First-principles data

## reaction Mo(N(CH3)2)4(g) + 8/7 HCHO(g) → Mo(s) + 24/7 HN(CH3)2(g) + 4/7 HCN(g) + 8/7 CO(g) + 4/7 CH3(g)
ωB97M-V with measured sublimation enthalpies results
remark: this method missed its lab check
reaction enthalpy ΔH at T = 298 K: -0.56 eV

## reaction RuCp2(g) + 25 O3(g) → Ru(s) + 10 CO2(g) + 25 O2(g) + 5 H2O(g)
ωB97M-V with measured sublimation enthalpies results
remark: this method missed its lab check
reaction enthalpy ΔH at T = 298 K: -102.07 eV